Calculated properties

Ba2SnTe3 [P-3m1]
functional: PET-OMat-S (machine-learned potential)
shear modulus (Hill average): 17.19 GPa
Young's modulus (Hill average): 43.57 GPa
elastic constant C11: 51.33 GPa
elastic constant C12: 15.89 GPa
elastic constant C13: 24.67 GPa
elastic constant C33: 48.39 GPa

Pd2AgGa2 [P-3m1]
functional: PET-OMat-S (machine-learned potential)
shear modulus (Hill average): 11.67 GPa
Young's modulus (Hill average): 33.75 GPa
elastic constant C11: 127.3 GPa
elastic constant C12: 94.14 GPa
elastic constant C13: 75.26 GPa
elastic constant C33: 190.9 GPa